Calculated properties

Q: What does r2SCAN give for Pd6AgAu (C2/m)?
A: The N_4d(E_F) of Pd in states/(eV·Pd atom) is 1.28, the N_4d(E_F) of Ag in states/(eV·Ag atom) is 0.11 and the N_5d(E_F) of Au in states/(eV·Au atom) is 0.27.

Task: estimate the r2SCAN result for ThCr2Si2-type TbIr2Si2.
Answer: N_5d(E_F) of Tb in states/(eV·Tb atom) 0.59, N_5d(E_F) of Ir in states/(eV·Ir atom) 0.31 and N_3p(E_F) of Si in states/(eV·Si atom) 0.19

Q: What does r2SCAN+rVV10 give for LaSbTe (I4/mmm, no. 139)?
A: The N_5d(E_F) of La in states/(eV·La atom) is 0.029, the N_4f(E_F) of La in states/(eV·La atom) is 0.034, the N_5s(E_F) of Sb in states/(eV·Sb atom) is 0.028, the N_5p(E_F) of Sb in states/(eV·Sb atom) is 0.23, the N_5s(E_F) of Te in states/(eV·Te atom) is 0.004 and the N_5p(E_F) of Te in states/(eV·Te atom) is 0.25.

Task: estimate the r2SCAN result for Co3SnB (Pm-3m, no. 221).
Answer: N_3d(E_F) of Co in states/(eV·Co atom) 0.52, N_5s(E_F) of Sn in states/(eV·Sn atom) 0.027, N_5p(E_F) of Sn in states/(eV·Sn atom) 0.14 and N_2p(E_F) of B in states/(eV·B atom) 0.15